Computed values

When Pt₃Ru₃W₂ in #187 is calculated with PET-OMat-S (machine-learned potential) (remark: without LO-TO splitting), the highest Γ-point phonon frequency is 230 cm-1.

When Mo₂W₂Si₇Ge in #107 is calculated with r²SCAN, the lattice constant a is 4.556 Å, the unit-cell edge length c is 15.71 Å, the theoretical density is 8.438 g/cm^3, the ⟨d_NN⟩ is 2.591 Å, the minimum distance from Ge to its nearest neighbors is 2.612 Å and the distance from Ge to its farthest first-shell neighbor is 2.662 Å.

We ran B1WC on Na₃TeF in #221 (at 2 GPa) and found that its calculated E_g^dir is 3.805 eV.

When WCu2Ni in P4/mmm (on the lattice of WRu2Ni) is calculated with SOGGA, the calculated E_g is 0.00 eV.